Simulation summary

When orthorhombic Ni₂SSe (Cmmm, #65) is calculated with r²SCAN, the volume is 17.1 Å³/atom. When tetragonal PdPtAuZn (I4/mmm, #139) is calculated with HSE06, the volume is 15.2 Å³/atom. When monoclinic HfTiCo₂B₆ (C2/m, #12) (at a pressure of 5 GPa) is calculated with PET-OMAD-S (machine-learned potential), the volume is 8.3 Å³/atom. We ran PBEsol on orthorhombic HfVAl₂N₂ (Amm2, #38) and found that its volume is 12.2 Å³/atom.